Calculated properties

a-WO3 with 4.1 OH/nm² (W native oxide model), MoCl5 adsorbed on a full inhibitor layer of 3-hexyne (bound by hexyne + H* → C6H11*; 2.7 per nm²), surface cell area 1.46 nm²
functional: r2SCAN+rVV10
remark: not checked against measurements; one patch of a glass that a learned potential made
energy of molecular adsorption, with negative values meaning bound: -0.77 eV